Relaxed structures from a DFT study of interstitial Pt in Ge4SeS3 (P-1)

They can include metastable forms and reference structures, such as a clean host or a free molecule. Learned potentials proposed many of the starting structures, and made any amorphous part.

A periodic cell (Ge32PtS24Se8, charge +4), relaxed in HSE06 with forces of up to 0.16 eV/Å left:
65
Lattice="2.3529 -11.3034 -0.0003 -11.5463 -0.0593 -0.0006 -3.515 2.8268 -10.6645" pbc="T T T"
Ge -6.997 -7.272 -9.523
Ge -1.056 -7.544 -9.448
Ge -4.446 -4.636 -9.387
Ge -2.279 -1.856 -9.356
Ge -5.63 0.926 -9.378
S -9.455 -7.139 -9.294
Ge -10.171 -4.915 -9.258
Ge -11.406 0.643 -9.307
S -3.441 -7.956 -9.166
S -12.471 -5.135 -9.177
S -6.79 -4.958 -9.078
S -4.647 -2.252 -9.067
S -13.807 0.473 -9.109
S -8.108 0.579 -9.123
S -10.804 -1.761 -8.982
Ge -8.51 -1.638 -9.044
Se -6.422 -7.776 -7.054
S -3.855 -5.125 -7.093
Se -0.61 -7.809 -6.952
S -9.764 -4.82 -7.005
S -5.112 0.578 -7.028
Se -7.579 -2.162 -6.935
S -11.085 0.762 -6.909
Ge -3.835 -7.526 -6.833
Ge -9.684 -7.294 -6.831
Se -1.919 -2.199 -6.836
Ge -7.332 -4.686 -6.744
Ge -1.522 -4.717 -6.728
Ge -4.985 -1.798 -6.74
Ge -2.729 0.946 -6.733
Ge -8.708 1.055 -6.628
Ge -11.148 -1.566 -6.024
Ge -4.02 -9.673 -4.057
Ge -7.638 -6.839 -4.09
Ge -9.987 -9.481 -4.012
Ge -1.84 -6.857 -4.016
Ge -5.307 -3.966 -3.973
Ge -3.227 -1.159 -3.969
Se -5.126 -6.498 -3.881
Ge -11.209 -3.926 -3.907
Ge -8.885 -1.078 -3.9
S -7.561 -9.209 -3.779
Se -12.239 -0.735 -3.754
S -1.684 -9.25 -3.676
S -8.836 -3.485 -3.73
Se -10.918 -6.422 -3.641
S -2.98 -3.555 -3.645
Se -6.357 -0.879 -3.63
S -4.624 -9.219 -1.66
S -8 -6.282 -1.655
S 1.197 -9.231 -1.615
Ge -4.576 -6.94 -1.561
S -2.362 -6.389 -1.609
S -5.905 -3.781 -1.551
S -0.098 -3.537 -1.572
S -9.307 -0.678 -1.572
S -3.454 -0.748 -1.588
Ge -7.103 -9.577 -1.442
Ge -8.362 -3.864 -1.446
Ge -1.203 -9.626 -1.303
Ge -2.5 -3.917 -1.303
Ge -0.098 -1.127 -1.206
Ge -10.379 -6.927 -1.104
Ge -5.779 -1.18 -1.094
Pt -6.134 -5.786 -0.1

A periodic cell (Ge32PtS24Se8, charge +3, net moment 1 μB), relaxed in HSE06:
65
Lattice="2.3529 -11.3034 -0.0003 -11.5463 -0.0593 -0.0006 -3.515 2.8268 -10.6645" pbc="T T T"
Ge -6.986 -7.279 -9.476
Ge -1.058 -7.544 -9.432
Ge -4.458 -4.637 -9.363
Ge -2.251 -1.876 -9.351
Ge -5.654 0.967 -9.371
Ge -10.165 -4.966 -9.267
Ge -11.359 0.6 -9.329
S -3.443 -7.922 -9.154
S -9.443 -7.209 -9.242
S -12.488 -5.168 -9.159
S -4.631 -2.254 -9.053
Ge -8.279 -1.641 -9.135
S -13.773 0.447 -9.105
S -8.078 0.667 -9.08
S -6.804 -4.951 -9.033
S -10.667 -1.753 -8.953
S -3.855 -5.112 -7.063
Se -6.417 -7.765 -7.017
S -9.783 -4.848 -6.992
S -5.102 0.585 -7.029
Se -0.598 -7.834 -6.941
Se -7.574 -2.127 -6.873
S -11.045 0.749 -6.925
Ge -3.842 -7.509 -6.812
Ge -9.672 -7.314 -6.789
Se -1.873 -2.218 -6.838
Ge -7.359 -4.653 -6.7
Ge -1.507 -4.739 -6.73
Ge -5.003 -1.796 -6.718
Ge -2.716 0.923 -6.741
Ge -8.659 1.052 -6.652
Ge -11.081 -1.593 -6.13
Ge -4.032 -9.661 -4.079
Ge -7.709 -6.809 -4.068
Ge -9.982 -9.507 -4.012
Ge -1.895 -6.861 -4.033
Ge -5.326 -3.932 -3.989
Ge -3.197 -1.157 -3.977
Se -5.185 -6.472 -3.88
Ge -11.239 -3.908 -3.911
Ge -8.899 -1.065 -3.915
Se -12.208 -0.758 -3.777
S -7.581 -9.184 -3.748
S -1.7 -9.247 -3.679
Se -10.978 -6.419 -3.692
S -8.864 -3.471 -3.712
Se -6.362 -0.862 -3.668
S -2.995 -3.555 -3.631
S -4.632 -9.242 -1.683
S -8.103 -6.273 -1.677
S 1.178 -9.216 -1.629
Ge -4.622 -6.962 -1.572
S -2.404 -6.396 -1.623
S -5.915 -3.742 -1.594
S -0.118 -3.535 -1.569
S -3.456 -0.751 -1.6
S -9.307 -0.668 -1.577
Ge -7.095 -9.569 -1.422
Ge -8.355 -3.871 -1.429
Ge -1.212 -9.63 -1.304
Ge -2.52 -3.93 -1.288
Ge -10.444 -6.889 -1.18
Ge -5.804 -1.186 -1.151
Ge -0.109 -1.113 -1.229
Pt -6.108 -5.836 -0.062

A periodic cell (Ge32PtS24Se8, charge +2), relaxed in HSE06:
65
Lattice="2.3529 -11.3034 -0.0003 -11.5463 -0.0593 -0.0006 -3.515 2.8268 -10.6645" pbc="T T T"
Ge -7.994 -1.789 -9.471
Ge -6.909 -7.375 -9.411
Ge -1.243 -7.308 -9.416
Ge -4.591 -4.624 -9.377
Ge -2.206 -2.008 -9.425
Ge -11.275 1.019 -9.377
Ge -5.983 1.493 -9.353
Ge -10.301 -4.686 -9.341
S -4.605 -2.194 -9.177
S -13.698 0.447 -9.161
S -9.249 -7.906 -9.056
S -6.985 -4.961 -9.067
S -10.361 -2.252 -9.134
S -8.133 0.729 -9.088
S -12.719 -5.002 -9.032
S -3.633 -7.567 -8.904
S -5.214 0.713 -7.31
Se -0.638 -7.728 -6.961
S -9.78 -5.06 -6.987
S -4.078 -4.868 -6.969
Se -7.539 -2.103 -6.972
S -10.909 0.559 -7.015
Se -6.475 -7.742 -6.888
Se -1.705 -2.095 -6.917
Ge -5.03 -1.719 -6.868
Ge -10.701 -1.846 -6.778
Ge -2.92 1.119 -6.752
Ge -9.647 -7.468 -6.684
Ge -7.406 -4.654 -6.697
Ge -8.581 1.044 -6.656
Ge -1.688 -4.626 -6.642
Ge -4.009 -7.237 -6.495
Ge -3.021 -1.215 -4.253
Ge -1.983 -6.689 -3.966
Ge -10.923 -3.982 -4.024
Ge -5.266 -3.855 -3.975
Ge -4.319 -9.469 -3.924
Ge -7.744 -6.846 -3.946
Ge -8.929 -1.246 -3.945
Ge -10.019 -9.641 -3.842
S -1.924 -9.102 -3.764
Se -10.962 -6.505 -3.775
Se -5.217 -6.382 -3.739
S -8.562 -3.621 -3.715
S -2.87 -3.536 -3.697
Se -6.48 -0.693 -3.722
S -7.635 -9.267 -3.6
Se -0.744 -0.774 -3.261
S -3.713 -0.51 -1.887
S -4.724 -9.15 -1.558
S 1.006 -9.13 -1.559
S -8.087 -6.422 -1.587
S -2.315 -6.359 -1.6
S 0.319 -3.872 -1.565
S -5.731 -3.534 -1.608
S -9.176 -0.793 -1.486
Ge -1.428 -9.391 -1.432
Ge -7.105 -9.575 -1.256
Ge 1.052 -6.732 -1.268
Ge -8.108 -4.015 -1.345
Ge -2.201 -3.815 -1.344
Ge -4.67 -6.717 -1.248
Ge -5.959 -1.146 -1.24
Pt -1.662 -1.149 -0.945
Ge -10.987 -1.843 -0.603

A periodic cell (Ge32PtS24Se8, charge +1, net moment 1 μB), relaxed in HSE06 with forces of up to 0.11 eV/Å left:
65
Lattice="2.3529 -11.3034 -0.0003 -11.5463 -0.0593 -0.0006 -3.515 2.8268 -10.6645" pbc="T T T"
Ge -1.079 -7.378 -9.496
Ge -6.881 -7.412 -9.425
Ge -10.278 -4.646 -9.365
Ge -4.557 -4.639 -9.42
Ge -8.022 -1.806 -9.423
Ge -2.211 -1.842 -9.427
Ge -11.384 1.002 -9.362
Ge -5.677 0.994 -9.398
S -3.443 -7.866 -9.074
S -12.682 -5.062 -9.06
S -6.938 -5.008 -9.051
S -4.598 -2.254 -9.081
S -10.392 -2.232 -9.08
S -13.767 0.533 -9.125
S -8.042 0.619 -9.05
S -9.219 -7.882 -9.012
S -5.054 0.577 -7.061
Se -0.59 -7.865 -6.997
S -3.959 -5.073 -6.999
S -9.789 -5.019 -6.997
S -10.866 0.58 -7.009
Se -6.349 -7.818 -6.911
Ge -3.965 -7.366 -6.867
Se -1.736 -2.181 -6.919
Se -7.528 -2.137 -6.926
Ge -2.664 0.889 -6.809
Ge -7.423 -4.656 -6.671
Ge -1.569 -4.695 -6.705
Ge -10.752 -1.834 -6.704
Ge -5 -1.819 -6.705
Ge -8.513 0.927 -6.704
Ge -9.635 -7.401 -6.617
Pt -2.568 -8.469 -5.232
Ge -10.023 -9.488 -3.963
Ge -4.481 -9.48 -4.015
Ge -2.058 -6.343 -4.02
Ge -11.083 -3.865 -3.96
Ge -8.888 -1.14 -3.966
Ge -7.723 -6.813 -3.91
Ge -5.288 -3.8 -3.928
Ge -3.185 -1.013 -3.917
S -1.172 -9.599 -3.783
Se -11.048 -6.386 -3.768
Se -12.208 -0.712 -3.786
Se -6.406 -0.639 -3.782
Se -5.258 -6.306 -3.681
S -8.71 -3.528 -3.659
S -7.421 -9.189 -3.632
S -2.915 -3.562 -3.63
S -4.546 -9.144 -1.677
S 1.235 -9.131 -1.56
S -2.322 -6.383 -1.628
S -8.138 -6.336 -1.586
S -5.817 -3.462 -1.594
S -0.026 -3.469 -1.611
S -9.272 -0.71 -1.618
S -3.479 -0.723 -1.528
Ge -1.199 -9.554 -1.417
Ge -6.967 -9.597 -1.328
Ge 1.049 -6.724 -1.279
Ge -8.206 -3.905 -1.317
Ge -2.408 -3.93 -1.32
Ge -11.658 -1.106 -1.317
Ge -5.87 -1.055 -1.264
Ge -4.674 -6.75 -1.237

A periodic cell (Ge32PtS24Se8), relaxed in HSE06 with forces of up to 0.10 eV/Å left:
65
Lattice="2.3529 -11.3034 -0.0003 -11.5463 -0.0593 -0.0006 -3.515 2.8268 -10.6645" pbc="T T T"
Ge -6.802 -7.444 -9.41
Ge -1.073 -7.394 -9.423
Ge -10.346 -4.645 -9.365
Ge -2.248 -1.791 -9.418
Ge -11.446 0.982 -9.385
Ge -5.67 1.062 -9.359
Ge -4.516 -4.631 -9.284
Ge -7.988 -1.826 -9.345
S -6.951 -5.039 -9.15
S -4.633 -2.149 -9.164
S -9.168 -7.899 -9.118
S -3.419 -7.797 -9.056
S -10.379 -2.225 -9.067
S -13.831 0.568 -9.109
S -8.061 0.602 -9.068
S -12.759 -5.079 -8.981
S -9.757 -5.067 -7.088
S -5.143 0.637 -7.069
Se -0.493 -7.844 -6.975
S -10.942 0.608 -7.042
Se -6.277 -7.824 -6.926
S -4.565 -4.587 -6.949
Se -7.449 -2.224 -6.886
Se -1.748 -2.196 -6.93
Ge -9.545 -7.436 -6.785
Ge -4.909 -1.884 -6.772
Ge -2.784 0.936 -6.763
Ge -7.277 -4.761 -6.742
Ge -10.816 -1.785 -6.727
Ge -8.575 0.965 -6.727
Ge -3.687 -7.836 -6.64
Ge -1.185 -4.702 -6.586
Pt -3.192 -5.688 -5.505
Ge -9.886 -9.562 -4.013
Ge -4.201 -9.496 -3.959
Ge -7.678 -6.811 -4.032
Ge -11.118 -3.833 -3.97
Ge -8.867 -1.122 -3.984
Ge -3.103 -1.058 -3.996
Ge -1.811 -6.796 -3.851
Ge -5.429 -3.788 -3.88
Se -10.965 -6.393 -3.779
Se -12.127 -0.777 -3.757
S -7.519 -9.201 -3.688
S -1.806 -9.098 -3.676
Se -5.204 -6.336 -3.658
S -8.747 -3.524 -3.654
Se -6.349 -0.711 -3.744
S -3.034 -3.446 -3.634
S -4.621 -9.188 -1.596
S 1.172 -9.151 -1.64
S -8.108 -6.35 -1.639
S -2.315 -6.309 -1.627
S -5.851 -3.48 -1.551
S -0.058 -3.473 -1.606
S -9.258 -0.698 -1.611
S -3.493 -0.617 -1.613
Ge -7.025 -9.59 -1.318
Ge -1.2 -9.534 -1.267
Ge -10.446 -6.804 -1.252
Ge -8.239 -3.929 -1.298
Ge -2.429 -3.868 -1.287
Ge -11.629 -1.116 -1.253
Ge -4.683 -6.801 -1.163
Ge -5.869 -1.047 -1.241

A periodic cell (Ge32PtS24Se8, charge +1, net moment 1 μB), relaxed in HSE06 with forces of up to 0.10 eV/Å left:
65
Lattice="2.3529 -11.3034 -0.0003 -11.5463 -0.0593 -0.0006 -3.515 2.8268 -10.6645" pbc="T T T"
Ge -8.012 -1.764 -9.482
Ge -6.906 -7.396 -9.409
Ge -1.192 -7.375 -9.374
Ge -10.302 -4.691 -9.358
Ge -4.573 -4.615 -9.38
Ge -2.215 -1.917 -9.401
Ge -11.333 0.993 -9.335
Ge -5.918 1.391 -9.344
S -9.256 -7.915 -9.052
S -6.966 -4.975 -9.071
S -10.373 -2.256 -9.132
S -4.612 -2.18 -9.143
S -13.742 0.497 -9.061
S -8.136 0.722 -9.07
S -12.704 -5.048 -9.042
S -3.588 -7.637 -8.912
S -5.17 0.69 -7.185
S -9.774 -5.061 -7.005
S -4.049 -4.899 -6.982
Se -7.549 -2.12 -6.985
S -10.91 0.559 -6.986
Se -6.451 -7.767 -6.897
Se -0.628 -7.766 -6.911
Se -1.72 -2.122 -6.911
Ge -10.719 -1.848 -6.766
Ge -5.035 -1.728 -6.815
Ge -9.649 -7.468 -6.68
Ge -7.402 -4.664 -6.701
Ge -1.663 -4.656 -6.654
Ge -8.571 1.016 -6.656
Ge -2.885 1.059 -6.616
Ge -3.979 -7.272 -6.53
Ge -3.065 -1.19 -4.248
Ge -10.946 -3.972 -4.023
Ge -5.268 -3.852 -3.975
Ge -8.901 -1.221 -4.028
Ge -10.026 -9.641 -3.863
Ge -4.305 -9.466 -3.942
Ge -7.743 -6.824 -3.943
Ge -1.987 -6.68 -3.947
S -1.922 -9.092 -3.753
Se -10.961 -6.499 -3.785
Se -6.446 -0.699 -3.766
Se -5.21 -6.379 -3.735
S -8.582 -3.601 -3.728
S -2.885 -3.528 -3.7
S -7.639 -9.239 -3.618
Se -12.301 -0.829 -3.342
S -3.748 -0.488 -1.896
S -4.709 -9.163 -1.572
S 1.008 -9.132 -1.571
S -8.098 -6.401 -1.59
S -2.308 -6.369 -1.593
S 0.296 -3.853 -1.598
S -5.75 -3.524 -1.611
S -9.16 -0.744 -1.612
Ge -1.426 -9.382 -1.423
Ge -8.129 -3.991 -1.356
Ge -7.09 -9.6 -1.291
Ge -4.65 -6.73 -1.251
Ge 1.041 -6.721 -1.274
Ge -2.189 -3.745 -1.344
Ge -5.997 -1.122 -1.28
Pt -1.695 -1.159 -0.974
Ge -10.987 -1.777 -0.609

A periodic cell (Ge32PtS24Se8, charge +4), relaxed in DD-RSH-CAM with forces of up to 0.13 eV/Å left:
65
Lattice="2.3529 -11.3034 -0.0003 -11.5463 -0.0593 -0.0006 -3.515 2.8268 -10.6645" pbc="T T T"
Ge -1.058 -7.542 -9.455
Ge -7 -7.275 -9.534
Ge -4.448 -4.639 -9.395
Ge -2.28 -1.855 -9.365
Ge -5.632 0.924 -9.383
S -9.459 -7.154 -9.293
Ge -10.173 -4.923 -9.259
Ge -11.403 0.639 -9.312
S -3.443 -7.957 -9.168
S -12.477 -5.134 -9.177
S -6.793 -4.958 -9.081
S -4.649 -2.254 -9.069
S -13.808 0.477 -9.114
S -8.11 0.587 -9.123
S -10.806 -1.763 -8.974
Ge -8.509 -1.634 -9.047
Se -6.423 -7.775 -7.057
S -3.854 -5.126 -7.095
Se -0.612 -7.808 -6.951
S -9.763 -4.827 -7.002
S -5.109 0.577 -7.028
Se -7.575 -2.16 -6.932
S -11.085 0.767 -6.906
Ge -3.832 -7.527 -6.83
Ge -9.681 -7.302 -6.822
Se -1.92 -2.199 -6.838
Ge -7.327 -4.689 -6.738
Ge -1.52 -4.719 -6.722
Ge -4.981 -1.799 -6.733
Ge -2.725 0.944 -6.729
Ge -8.708 1.054 -6.618
Ge -11.143 -1.565 -6.018
Ge -4.019 -9.672 -4.067
Ge -7.642 -6.84 -4.102
Ge -9.992 -9.478 -4.014
Ge -1.843 -6.855 -4.026
Ge -5.308 -3.959 -3.982
Ge -3.23 -1.157 -3.972
Se -5.124 -6.499 -3.887
Ge -11.212 -3.921 -3.909
Ge -8.888 -1.074 -3.903
S -7.563 -9.211 -3.779
S -1.682 -9.249 -3.68
S -8.838 -3.481 -3.732
Se -12.24 -0.734 -3.747
Se -10.92 -6.418 -3.64
S -2.978 -3.552 -3.646
Se -6.356 -0.88 -3.632
S -4.62 -9.226 -1.661
S -8.006 -6.278 -1.665
S 1.197 -9.231 -1.608
Ge -4.575 -6.944 -1.562
S -2.359 -6.388 -1.611
S -5.9 -3.77 -1.556
S -0.097 -3.538 -1.567
S -9.306 -0.677 -1.568
S -3.451 -0.747 -1.585
Ge -7.102 -9.576 -1.438
Ge -8.355 -3.86 -1.443
Ge -1.204 -9.626 -1.299
Ge -2.502 -3.916 -1.299
Ge -0.097 -1.126 -1.191
Ge -10.374 -6.925 -1.091
Ge -5.78 -1.179 -1.083
Pt -6.133 -5.789 -0.1

A periodic cell (Ge32PtS24Se8, charge +3, net moment 1 μB), relaxed in DD-RSH-CAM:
65
Lattice="2.3529 -11.3034 -0.0003 -11.5463 -0.0593 -0.0006 -3.515 2.8268 -10.6645" pbc="T T T"
Ge -6.979 -7.292 -9.485
Ge -1.063 -7.543 -9.439
Ge -4.465 -4.646 -9.368
Ge -2.256 -1.869 -9.357
Ge -5.658 0.963 -9.377
Ge -10.177 -4.986 -9.272
Ge -11.362 0.602 -9.321
S -3.443 -7.924 -9.156
S -9.431 -7.243 -9.235
S -12.505 -5.167 -9.162
S -4.638 -2.261 -9.055
Ge -8.283 -1.636 -9.148
S -13.778 0.459 -9.107
S -8.078 0.672 -9.087
S -6.813 -4.956 -9.039
S -10.671 -1.754 -8.95
S -3.851 -5.109 -7.064
Se -6.412 -7.771 -7.017
S -9.777 -4.859 -6.995
S -5.099 0.586 -7.03
Se -0.603 -7.844 -6.942
Se -7.564 -2.129 -6.888
S -11.045 0.758 -6.915
Ge -3.839 -7.507 -6.812
Ge -9.669 -7.326 -6.782
Se -1.876 -2.222 -6.842
Ge -7.355 -4.658 -6.693
Ge -1.499 -4.743 -6.722
Ge -4.995 -1.799 -6.711
Ge -2.709 0.914 -6.73
Ge -8.657 1.044 -6.648
Ge -11.08 -1.592 -6.123
Ge -4.035 -9.655 -4.094
Ge -7.716 -6.811 -4.084
Ge -9.991 -9.495 -4.011
Ge -1.897 -6.857 -4.045
Ge -5.325 -3.926 -3.998
Ge -3.203 -1.148 -3.976
Se -5.191 -6.474 -3.884
Ge -11.242 -3.902 -3.918
Ge -8.903 -1.062 -3.918
Se -12.208 -0.749 -3.773
S -7.582 -9.186 -3.745
S -1.702 -9.244 -3.679
Se -10.98 -6.412 -3.68
S -8.864 -3.471 -3.713
Se -6.363 -0.857 -3.669
S -2.993 -3.545 -3.633
S -4.624 -9.242 -1.684
S -8.101 -6.265 -1.685
S 1.183 -9.218 -1.616
Ge -4.607 -6.957 -1.575
S -2.386 -6.393 -1.625
S -5.915 -3.721 -1.598
S -0.123 -3.54 -1.567
S -9.309 -0.665 -1.573
S -3.457 -0.748 -1.595
Ge -7.087 -9.562 -1.419
Ge -8.351 -3.862 -1.427
Ge -1.21 -9.63 -1.298
Ge -2.529 -3.928 -1.284
Ge -10.432 -6.89 -1.159
Ge -0.111 -1.115 -1.212
Ge -5.81 -1.18 -1.139
Pt -6.108 -5.849 -0.062

A periodic cell (Ge32PtS24Se8, charge +2), relaxed in DD-RSH-CAM:
65
Lattice="2.3529 -11.3034 -0.0003 -11.5463 -0.0593 -0.0006 -3.515 2.8268 -10.6645" pbc="T T T"
Ge -7.995 -1.789 -9.484
Ge -6.912 -7.375 -9.421
Ge -1.244 -7.308 -9.421
Ge -4.591 -4.625 -9.382
Ge -2.208 -2.012 -9.435
Ge -11.276 1.014 -9.382
Ge -10.298 -4.687 -9.347
Ge -5.978 1.491 -9.348
S -4.608 -2.194 -9.181
S -13.699 0.444 -9.155
S -9.252 -7.909 -9.059
S -6.988 -4.958 -9.07
S -10.364 -2.254 -9.141
S -8.133 0.73 -9.09
S -12.718 -5 -9.035
S -3.636 -7.566 -8.901
S -5.215 0.71 -7.295
Se -0.638 -7.726 -6.959
S -9.779 -5.061 -6.986
S -4.078 -4.867 -6.967
Se -7.545 -2.1 -6.973
S -10.907 0.556 -7.012
Se -6.478 -7.741 -6.888
Se -1.706 -2.089 -6.917
Ge -5.029 -1.723 -6.862
Ge -10.696 -1.849 -6.776
Ge -9.644 -7.471 -6.68
Ge -7.406 -4.653 -6.693
Ge -8.579 1.042 -6.65
Ge -2.919 1.118 -6.735
Ge -1.687 -4.625 -6.637
Ge -4.009 -7.237 -6.486
Ge -3.017 -1.212 -4.26
Ge -7.746 -6.846 -3.953
Ge -1.984 -6.688 -3.975
Ge -10.923 -3.981 -4.032
Ge -5.266 -3.851 -3.978
Ge -8.936 -1.243 -3.954
Ge -4.323 -9.466 -3.926
Ge -10.019 -9.64 -3.843
S -1.927 -9.1 -3.766
Se -10.96 -6.509 -3.775
Se -5.214 -6.382 -3.74
S -8.56 -3.618 -3.719
S -2.87 -3.537 -3.7
Se -6.483 -0.69 -3.722
S -7.635 -9.266 -3.601
Se -0.735 -0.776 -3.268
S -3.719 -0.505 -1.89
S -4.723 -9.148 -1.552
S 1.008 -9.132 -1.552
S -8.085 -6.422 -1.587
S -2.311 -6.357 -1.599
S 0.323 -3.877 -1.566
S -5.731 -3.533 -1.604
S -9.173 -0.789 -1.487
Ge -1.429 -9.39 -1.427
Ge 1.054 -6.733 -1.26
Ge -8.11 -4.014 -1.342
Ge -2.201 -3.825 -1.343
Ge -7.107 -9.573 -1.248
Ge -4.669 -6.716 -1.239
Ge -5.957 -1.141 -1.231
Pt -1.661 -1.152 -0.948
Ge -10.986 -1.841 -0.602

A periodic cell (Ge32PtS24Se8, charge +1, net moment 1 μB), relaxed in DD-RSH-CAM with forces of up to 0.12 eV/Å left:
65
Lattice="2.3529 -11.3034 -0.0003 -11.5463 -0.0593 -0.0006 -3.515 2.8268 -10.6645" pbc="T T T"
Ge -1.076 -7.378 -9.513
Ge -6.88 -7.414 -9.437
Ge -10.276 -4.647 -9.371
Ge -4.555 -4.641 -9.429
Ge -8.024 -1.806 -9.432
Ge -2.212 -1.842 -9.436
Ge -11.382 0.999 -9.369
Ge -5.675 0.991 -9.407
S -3.444 -7.867 -9.079
S -12.682 -5.06 -9.064
S -6.939 -5.007 -9.056
S -4.6 -2.255 -9.088
S -10.394 -2.232 -9.084
S -13.768 0.534 -9.131
S -8.042 0.62 -9.055
S -9.218 -7.883 -9.02
S -5.053 0.574 -7.065
Se -0.583 -7.859 -7.012
S -3.959 -5.069 -7
S -9.79 -5.019 -6.997
S -10.867 0.579 -7.008
Se -6.353 -7.814 -6.912
Ge -3.963 -7.365 -6.868
Se -1.739 -2.178 -6.918
Se -7.53 -2.132 -6.926
Ge -2.663 0.893 -6.81
Ge -7.424 -4.655 -6.669
Ge -1.569 -4.697 -6.703
Ge -10.75 -1.835 -6.7
Ge -4.996 -1.821 -6.703
Ge -8.512 0.926 -6.703
Ge -9.633 -7.403 -6.617
Pt -2.568 -8.465 -5.221
Ge -10.031 -9.486 -3.966
Ge -4.498 -9.479 -4.021
Ge -2.058 -6.337 -4.014
Ge -11.084 -3.862 -3.963
Ge -8.887 -1.14 -3.969
Ge -7.727 -6.813 -3.914
Ge -5.288 -3.798 -3.931
Ge -3.191 -1.009 -3.918
S -1.172 -9.605 -3.775
Se -11.049 -6.387 -3.768
Se -12.209 -0.713 -3.785
Se -6.403 -0.64 -3.778
Se -5.257 -6.308 -3.677
S -8.709 -3.529 -3.659
S -7.43 -9.19 -3.629
S -2.912 -3.564 -3.632
S -4.545 -9.146 -1.674
S 1.238 -9.13 -1.554
S -2.32 -6.382 -1.621
S -8.138 -6.337 -1.583
S -5.814 -3.465 -1.589
S -0.023 -3.47 -1.605
S -9.27 -0.711 -1.615
S -3.475 -0.726 -1.521
Ge -1.198 -9.554 -1.407
Ge -6.967 -9.597 -1.32
Ge 1.049 -6.724 -1.268
Ge -8.205 -3.904 -1.311
Ge -2.408 -3.927 -1.312
Ge -11.657 -1.105 -1.308
Ge -5.869 -1.056 -1.252
Ge -4.674 -6.753 -1.223

A periodic cell (Ge32PtS24Se8), relaxed in DD-RSH-CAM with forces of up to 0.11 eV/Å left:
65
Lattice="2.3529 -11.3034 -0.0003 -11.5463 -0.0593 -0.0006 -3.515 2.8268 -10.6645" pbc="T T T"
Ge -6.803 -7.443 -9.421
Ge -1.073 -7.395 -9.435
Ge -10.345 -4.644 -9.372
Ge -7.988 -1.827 -9.352
Ge -2.25 -1.79 -9.43
Ge -11.446 0.981 -9.393
Ge -5.67 1.059 -9.366
Ge -4.518 -4.63 -9.294
S -6.955 -5.038 -9.157
S -4.637 -2.146 -9.169
S -9.171 -7.898 -9.12
S -3.422 -7.798 -9.065
S -10.381 -2.223 -9.07
S -13.834 0.57 -9.113
S -8.063 0.603 -9.074
S -12.761 -5.077 -8.987
S -9.758 -5.064 -7.089
S -5.146 0.636 -7.068
Se -0.495 -7.843 -6.977
S -4.568 -4.586 -6.956
S -10.942 0.608 -7.042
Se -6.278 -7.823 -6.927
Se -7.449 -2.223 -6.884
Se -1.748 -2.197 -6.932
Ge -9.541 -7.435 -6.781
Ge -4.903 -1.89 -6.768
Ge -2.784 0.933 -6.759
Ge -7.272 -4.764 -6.739
Ge -10.813 -1.785 -6.723
Ge -8.574 0.962 -6.724
Ge -3.687 -7.843 -6.647
Ge -1.181 -4.701 -6.589
Pt -3.19 -5.691 -5.514
Ge -9.886 -9.561 -4.015
Ge -4.203 -9.494 -3.961
Ge -7.679 -6.81 -4.033
Ge -11.121 -3.831 -3.971
Ge -8.868 -1.121 -3.988
Ge -3.107 -1.053 -3.997
Ge -5.429 -3.787 -3.88
Ge -1.811 -6.799 -3.85
Se -10.96 -6.395 -3.779
Se -12.124 -0.78 -3.757
S -7.517 -9.202 -3.69
S -1.807 -9.101 -3.674
S -8.748 -3.524 -3.655
Se -6.344 -0.714 -3.744
Se -5.204 -6.339 -3.648
S -3.035 -3.437 -3.628
S -4.62 -9.191 -1.591
S 1.174 -9.152 -1.635
S -8.106 -6.349 -1.632
S -2.312 -6.307 -1.622
S -0.057 -3.473 -1.6
S -9.255 -0.698 -1.607
S -3.491 -0.615 -1.605
S -5.849 -3.482 -1.546
Ge -7.026 -9.588 -1.313
Ge -1.202 -9.532 -1.258
Ge -8.24 -3.927 -1.292
Ge -2.432 -3.864 -1.278
Ge -10.446 -6.803 -1.243
Ge -11.627 -1.115 -1.244
Ge -5.868 -1.047 -1.231
Ge -4.682 -6.803 -1.148

A periodic cell (Ge32PtS24Se8, charge +1, net moment 1 μB), relaxed in DD-RSH-CAM with forces of up to 0.10 eV/Å left:
65
Lattice="2.3529 -11.3034 -0.0003 -11.5463 -0.0593 -0.0006 -3.515 2.8268 -10.6645" pbc="T T T"
Ge -8.013 -1.766 -9.492
Ge -6.908 -7.396 -9.418
Ge -1.192 -7.374 -9.379
Ge -10.3 -4.693 -9.364
Ge -4.572 -4.616 -9.386
Ge -2.215 -1.925 -9.41
Ge -11.328 0.99 -9.34
Ge -5.918 1.388 -9.334
S -9.26 -7.916 -9.055
S -6.968 -4.973 -9.074
S -10.376 -2.256 -9.137
S -4.614 -2.18 -9.146
S -13.741 0.493 -9.067
S -8.139 0.721 -9.072
S -12.703 -5.046 -9.046
S -3.59 -7.636 -8.912
S -5.17 0.688 -7.173
S -9.773 -5.062 -7.004
S -4.048 -4.9 -6.981
Se -7.553 -2.117 -6.985
S -10.91 0.557 -6.983
Se -6.454 -7.767 -6.896
Se -0.629 -7.763 -6.909
Se -1.722 -2.118 -6.911
Ge -10.714 -1.851 -6.762
Ge -5.033 -1.732 -6.81
Ge -9.646 -7.471 -6.675
Ge -7.4 -4.665 -6.698
Ge -1.66 -4.657 -6.651
Ge -8.569 1.014 -6.649
Ge -2.881 1.059 -6.607
Ge -3.978 -7.273 -6.523
Ge -3.064 -1.187 -4.257
Ge -1.99 -6.676 -3.953
Ge -10.946 -3.968 -4.027
Ge -5.269 -3.85 -3.978
Ge -8.906 -1.219 -4.035
Ge -10.026 -9.638 -3.864
Ge -4.309 -9.463 -3.944
Ge -7.746 -6.822 -3.949
S -1.925 -9.088 -3.756
Se -10.96 -6.501 -3.785
Se -6.446 -0.699 -3.769
Se -5.208 -6.381 -3.735
S -8.581 -3.599 -3.73
S -2.884 -3.527 -3.703
S -7.638 -9.237 -3.619
Se -12.294 -0.829 -3.353
S -3.753 -0.481 -1.902
S -4.709 -9.162 -1.566
S 1.009 -9.134 -1.566
S -8.096 -6.403 -1.587
S -2.306 -6.37 -1.591
S 0.299 -3.855 -1.592
S -5.749 -3.524 -1.607
S -9.156 -0.742 -1.61
Ge -1.429 -9.379 -1.419
Ge -8.13 -3.992 -1.352
Ge -7.094 -9.598 -1.284
Ge 1.042 -6.722 -1.265
Ge -2.191 -3.756 -1.343
Ge -5.997 -1.119 -1.273
Ge -4.649 -6.729 -1.243
Pt -1.699 -1.167 -0.974
Ge -10.985 -1.771 -0.608
